Simulation summary

Task: estimate the r²SCAN+rVV10 result for the reaction OH(surface) + HBr(g) → Br(surface) + H2O(g) on AlN(10$\bar{1}$0):OH,H (one OH per top Al, one H per top N) with 4.3 OH nm⁻² → Br (surface unit cell of 0.93 nm²) (remark: not checked against measurements; the starting surface has a lower form).
Answer: mean reaction energy (from zero up to this coverage) -0.01 eV and mean reaction energy (from 2.2 per nm² up to this coverage) 0.13 eV

Q: What does r2SCAN give for an O atom (neighbours Zn at 1.87 Å (which has 2 O), Zn at 1.92 Å (4 O), In at 2.11 Å (6 O); 3.26 Å from the defect) at an O vacancy holding one H (charge 0; as H on metal; the missing O was bonded to 1 In and 2 Zn; nearest metals Zn at 1.8 Å, Zn at 1.9 Å, In at 2.7 Å, Zn at 3.2 Å and Zn at 3.7 Å) in amorphous In-Zn-O with In:Zn = 1:1 (remark: a learned potential made the glass; this form is never the stable one in HSE06)?
A: The net s spin on the atom (in its PAW sphere) is 0.002 electrons and the net p spin on the atom (in its PAW sphere) is 0.042 electrons.

Q: What does harmonic transition-state theory on optB88-vdW//rev-vdW-DF2 give for the reaction Rh(acac)(cod)* + O* → Rh(CH3C(O)CHC(CH2)O)(cod)* + OH* on Rh(100) (acac: acetylacetonate, cod: 1,5-cyclooctadiene) (remark: the same calculation in rev-vdW-DF2 missed its lab check on barriers)?
A: The log10 of the forward rate constant in s⁻¹ (200 °C, per site at unit coverages) is 2.9, the log10 of the forward rate constant in s⁻¹ (300 °C, per site at unit coverages) is 4.6 and the log10 of the forward rate constant in s⁻¹ (400 °C, per site at unit coverages) is 5.8.

Task: estimate the ωB97M-V/SMD//B3LYP-D4 result for the Si-Si bond-cleavage reaction of Si(OH)$_3$-SiH$_2$PH$_2$ with OH⁻ in aqueous medium (P-doped Si cluster model) (associative pathway, 3 additional explicit waters, etchant concentration 1 mol/L) (remark: this method missed its lab check).
Answer: gas-phase electronic part of the Gibbs energy barrier at 25 °C 30.2 kJ/mol, continuum solvation part of the Gibbs energy barrier at 25 °C 16.8 kJ/mol, zero-point part of the Gibbs energy barrier at 25 °C -1.8 kJ/mol, thermal enthalpy part of the Gibbs energy barrier at 25 °C -3.9 kJ/mol and entropic (-TΔS) part of the Gibbs energy barrier at 25 °C 10.8 kJ/mol

Task: estimate the DD-RSH-CAM result for an Ag interstitial (Ag$_{\mathrm{i}}$) in rhombohedral AlLaO$_3$ (remark: a lower state may be missing; this method missed its lab check on levels).
Answer: emission width at 300 K (electron capture at charge +2) 0.78 eV

Q: What does r²SCAN ΔSCF on r²SCAN+rVV10 geometries give for an S atom (in SH; bonded to H, and to In of the surface) of the adsorbed product of the step H2S → SH* + H* (H2S dissociates at a bond to H) on clean (110) surface of InP (at a coverage of 0.68/nm²) (remark: its lab check passed, but had no case like this; the product may have lower forms)?
A: The core-level S 2p3/2 binding energy (from the vacuum level of the adsorbate-free surface, calibrated to one measured line) is 166.09 eV.

Q: What does r2SCAN give for a free-standing (110) nanofilm (thickness 0.64 nm) of HfN [Fm$\bar{3}$m, #225] (4-layer slab at 300 K, current in the [1$\bar{1}$0] direction) (remark: not checked against measurements; magnetic here, unlike the bulk, perhaps spuriously; functionals differ widely on its moments)?
A: The ballistic conductance per width (Fermi level shifted by -0.2 eV) is 5.65 G₀/nm, the ballistic conductance per width (Fermi level shifted by -0.1 eV) is 5.86 G₀/nm, the ballistic conductance per width (Fermi level shifted by +0.1 eV) is 6.48 G₀/nm and the ballistic conductance per width (Fermi level shifted by +0.2 eV) is 6.53 G₀/nm.

Q: What does HSE06 give for C on Si's site next to In on Si's site in diamond cubic Si [Fd-3m] (charge 0, spin 1/2, about Cs symmetry, nucleus: Si with 3 Si at 2.33 to 2.35 Å and 1 In at 2.56 Å, 4.05 Å from the atom with the most spin) (remark: the cell is far too small for this state)?
A: The net spin on the atom (in its Voronoi cell) is 0.008 electrons, the net s spin on the atom (in its PAW sphere) is -0.001 electrons, the net p spin on the atom (in its PAW sphere) is 0.003 electrons and the net d spin on the atom (in its PAW sphere) is 0.001 electrons.

Task: estimate the PBEsol ΔSCF on r²SCAN+rVV10 geometries result for a surface Ti atom (bonded to H and 9 Ti, and to C and Si of the adsorbate; 0.3 Å below the adsorbate-free surface's top heavy atom; one of 2 alike) beside reacted SiMe3Cl (split into C3H7Si (on Ti), 2 × H (on Ti) and Cl (on Ti)) on clean Ti(0001) (at a coverage of 0.84/nm²) (remark: its lab check passed, but had no case like this; other products may be lower).
Answer: core-level Ti 2p3/2 binding energy (from the Fermi level, calibrated to one measured line) 453.58 eV and core-level Ti 2p3/2 binding-energy shift (relative to the substrate's own line) -0.15 eV

Task: estimate the RPBE//rev-vdW-DF2 result for the reaction Ru(dmbd)(CO)3* → Ru(CH3C(CH2)C(CH2)CH2)(CO)3* + H* on Al-terminated RuAl(100) precovered with 1.9 CH3CH(CH2)CH3 per nm² (1.61 nm² cell, dmbd: 2,3-dimethylbutadiene) (remark: DFT didn't follow the whole path; the reactant is unbound in this method, so this means little).
Answer: activation barrier from the adsorbed reactant 1.92 eV

Task: estimate the ωB97M-V//r²SCAN+rVV10 result for the reaction O-Co(C5H5)* + H2S → O-Co(SH)* + CpH (co-reactant's ligand exchange; following O-H* + CoCp2 → O-Co(C5H5)* + CpH; the grafted Co is bonded to one O and one OH of the surface) on α-cristobalite SiO$_2$(101) surface with a single-silanol density of 4.9 nm⁻² (surface cell area 1.63 nm²) (remark: not checked against measurements; the reference surface isn't in its lowest form).
Answer: desorption energy of the gaseous product 0.30 eV

Q: What does r2SCAN give for Re on Be's site in wurtzite BeO [P63mc] (remark: the spin is unsure)?
A: The unpaired electrons (charge +4) is 1, the unpaired electrons (charge +3) is 2, the unpaired electrons (charge +2) is 1, the unpaired electrons (charge +1) is 0.0, the unpaired electrons (charge 0) is 1 and the unpaired electrons (charge -1) is 2.